First-principles data

With B3LYP-D4/C-PCM with no outer waters, we obtain for the triply charged cation [Rh(NH₃)(H₂O)₅]³⁺ in water (octahedral coordination, spin singlet) a bond distance between Rh and the ammonia nitrogen of 2.025 Å, a shortest rhodium–water bond length of 2.044 Å and a longest Rh–OH2 bond length of 2.096 Å.